Calculated properties

When monoclinic lithium zirconium chloride is calculated with r2SCAN+rVV10, the lowest optical vibration is 91 cm⁻¹, the highest vibration at Γ, with the longitudinal shift is 399 cm⁻¹, the total width of the hyperbolic ranges is 156 cm⁻¹ and the lowest polar vibration is 112 cm⁻¹. When lead bromochloride (PbBrCl) (space group #129) is calculated with r2SCAN+rVV10, the lowest optical vibration is -2 cm⁻¹ and the highest vibration at Γ, with the longitudinal shift is 233 cm⁻¹. We ran r2SCAN+rVV10 on KVBr6 (space group #82) and found that its lowest optical vibration is 21 cm⁻¹, its highest vibration at Γ, with the longitudinal shift is 282 cm⁻¹ and its frequency of K in step with its own copies is 95 cm⁻¹. When PbGeBr2Cl2 (space group #4) is calculated with r2SCAN+rVV10, the lowest optical vibration is 27 cm⁻¹, the highest vibration at Γ, with the longitudinal shift is 321 cm⁻¹, the total width of the hyperbolic ranges is 165 cm⁻¹ and the lowest polar vibration is 27 cm⁻¹. When Cs2NaBiBr6 (space group I4/m) is calculated with r2SCAN+rVV10, the lowest optical vibration is 22 cm⁻¹ and the top vibration frequency is 202 cm⁻¹. We ran r2SCAN+rVV10 on Na2BaAg2Se3 (space group #115) and found that its lowest optical vibration is 42 cm⁻¹, its highest vibration at Γ, with the longitudinal shift is 250 cm⁻¹ and its frequency of Ba in step with its own copies is 62 cm⁻¹. When sodium yttrium chloride (Na3YCl6) (space group #148) is calculated with r2SCAN+rVV10, the lowest optical vibration is 80 cm⁻¹, the highest vibration at Γ, with the longitudinal shift is 313 cm⁻¹ and the frequency of Na in step with its own copies is 162 cm⁻¹. When ordered TlI0.5Cl0.5 (space group #225) is calculated with r2SCAN+rVV10, the lowest optical vibration is 39 cm⁻¹ and the highest vibration at Γ, with the longitudinal shift is 126 cm⁻¹. We ran r2SCAN+rVV10 on PdGeS (space group #29) and found that its lowest optical vibration is 113 cm⁻¹ and its highest vibration at Γ, with the longitudinal shift is 358 cm⁻¹. We ran r2SCAN+rVV10 on cesium lead bromide (CsPbBr3) (space group #194) and found that its lowest optical vibration is 8 cm⁻¹ and its top vibration frequency is 154 cm⁻¹. We ran r2SCAN+rVV10 on TlICl2 (space group #166) and found that its lowest optical vibration is 17 cm⁻¹, its highest vibration at Γ, with the longitudinal shift is 288 cm⁻¹ and its frequency of Tl in step with its own copies is 30 cm⁻¹. When cubic cesium lead chloride is calculated with r2SCAN+rVV10, the lowest optical vibration is 20 cm⁻¹ and the top vibration frequency is 241 cm⁻¹. We ran r2SCAN+rVV10 on BiSn2Se3Br (space group #8) and found that its lowest optical vibration is 41 cm⁻¹ and its highest vibration at Γ, with the longitudinal shift is 180 cm⁻¹. We ran DFT-r2SCAN on VCrB4 (space group #166) and found that its lowest optical vibration is 162 cm⁻¹, its highest vibration at Γ, without the longitudinal shift is 989 cm⁻¹ and its root-mean-square frequency of the vibrations is 567 cm⁻¹. When Gd2IrPtH4 (space group Amm2) is calculated with DFT-r2SCAN, the lowest optical vibration is 86 cm⁻¹, the highest vibration at Γ, without the longitudinal shift is 1847 cm⁻¹ and the frequency of H in step with its own copies is 1227 cm⁻¹. We ran r2SCAN+rVV10 on PdTiS2 (space group #156) and found that its lowest optical vibration is 67 cm⁻¹ and its highest vibration at Γ, with the longitudinal shift is 375 cm⁻¹.